compound  case  functional  result
aqueous [CrOF4(OH)]⁻  octahedral, singlet  B3LYP-D4/C-PCM with no outer waters  shortest bond length from Cr to F 1.814 Å; longest bond length from Cr to F 1.961 Å; bond length from Cr to oxo 1.548 Å; bond length from Cr to hydroxide 1.766 Å
[CrOF5]⁻ in aqueous solution  six-coordinate octahedral, total spin 0  B3LYP-D4/C-PCM with no outer waters  shortest bond length from Cr to F 1.787 Å; longest bond length from Cr to F 1.897 Å; bond length from Cr to oxo 1.551 Å